CH₃CHOH on CH₂CHCH₂/Ir(111) at a precoverage of 2.9 CH₂CHCH₂/nm², slab area 1.03 × 10⁻¹⁴ cm² per cell; rev-vdW-DF2; nearest surface Ir distance from adsorbate C: 2.10 angstrom; nearest surface Ir distance from adsorbate O: 2.28 angstrom; C–H bond length in the adsorbate: 1.10 angstrom; length of the C–C bond in the adsorbed state: 1.51 angstrom; C–O bond length in the adsorbate: 1.49 angstrom; O–H bond length in the adsorbate: 0.99 angstrom
missing O atom near the interface of an Al₂O₃ film on Si(001), 1.0 Å into amorphous Al₂O₃ from interface 2, the lower Si(001) face against Al₂O₃, site bonded to 2 Al + 1 Si; hybrid DFT (HSE06) (remark: one site in one model); spin-only total magnetic moment of the supercell, charge state +2: 0.00 μB; shortest interatomic distance across the vacant site, Si-Al, for charge state q = +2: 3.23 angstrom